AlH2(N(CH3)2)* → AlH(N(CH3)2)* + H* on Al/Ru-terminated RuAl(110) / RPBE//rev-vdW-DF2 (remark: this method puts whole depositions too far uphill) / reaction energy E_rxn, non-interacting separate adsorbates 0.07 eV
Ni(tmeda)Cl2(ads) + AlI2(ads) → Ni(tmeda)Cl(ads) + AlClI2(ads) on NiAl(100) with Al termination, tmeda: tetramethylethylenediamine / RPBE//rev-vdW-DF2 (remark: this method puts whole depositions too far uphill; an adsorbate has partly split) / reaction energy E_rxn, non-interacting separate adsorbates -0.46 eV
the reaction CO* → C* + O* on Ir(211) precovered with 9.1 CO per nm², 1.09 nm² cell / optB88-vdW//rev-vdW-DF2 (remark: not checked against measurements) / reaction energy E_rxn, non-interacting separate adsorbates 1.79 eV
CH3OH(ads) → CH3O(ads) + H(ads) on Me-amd-precovered (2.5 nm⁻²) Rh(111), 1.57 nm² cell, Me-amd: N,N'-dimethylacetamidinate / optB88-vdW//rev-vdW-DF2 (remark: not checked against measurements) / reaction energy E_rxn, non-interacting separate adsorbates 0.05 eV
the reaction Al(N(CH3)2)2* → Al(N(CH3)2)* + N(CH3)2* on Al/Co-terminated CoAl(110) precovered with 14.3 Al per nm², 0.91 nm² cell / RPBE//rev-vdW-DF2 (remark: this method puts whole depositions too far uphill) / reaction energy E_rxn, non-interacting separate adsorbates 0.20 eV
surface reaction CH3OH_ads → CH2OH_ads + H_ads on Ru(0001) with 5.9 × 10¹⁴ cm⁻² of preadsorbed O, surface cell area 1.02 nm² / rev-vdW-DF2 (remark: not checked against measurements) / reaction energy E_rxn, non-interacting separate adsorbates 0.49 eV
I transfer from adsorbed SiH3I to the Si/Ti-terminated C54-TiSi2(131) surface (unit cell with a < b < c) to give SiH3* and I* / optB88-vdW//rev-vdW-DF2 (remark: not checked against measurements) / reaction energy E_rxn, non-interacting separate adsorbates -1.10 eV
surface reaction Al(N(CH3)2)3(ads) + NiCl2(ads) → Al(N(CH3)2)3Cl(ads) + NiCl(ads) on Al-terminated Ni2Al3(10-11) / RPBE//rev-vdW-DF2 (remark: this method puts whole depositions too far uphill) / reaction energy E_rxn, non-interacting separate adsorbates 0.57 eV
CH3C(CH2)CH3(ads) → CH3C(CH)CH3(ads) + H(ads) on tetragonal MoSi2(110) (Mo/Si termination) / RPBE//rev-vdW-DF2 (remark: not checked against measurements) / reaction energy E_rxn, non-interacting separate adsorbates 0.23 eV
CH3CH(ads) → CH3(ads) + CH(ads) on Al/Cu-terminated θ CuAl2(101) / optB88-vdW//rev-vdW-DF2 (remark: not checked against measurements) / reaction energy E_rxn, non-interacting separate adsorbates 0.09 eV
the reaction ZrCp2Cl2* + AlH3* → ZrCp2Cl* + AlH3Cl* on Al-terminated D023-ZrAl3(110) / RPBE//rev-vdW-DF2 (remark: this method puts whole depositions too far uphill) / reaction energy E_rxn, non-interacting separate adsorbates 0.07 eV
(101) face of α-cristobalite (SiO2) bearing 4.9 NH2 per square nanometre, reaction N-H* + MgCp2 → N-Mg(C5H5)* + CpH (first ligand exchange), 1.63 nm² supercell / HSE06-D3(BJ)//r²SCAN+rVV10 (remark: not checked against measurements; the surface is metastable, as it has a lower form) / overall reaction energy ΔE (isolated reactants → isolated products) -0.27 eV / reaction energy ΔE from non-interacting reactants to adsorbed products, desorption not included -0.56 eV / desorption energy of the gaseous byproduct 0.30 eV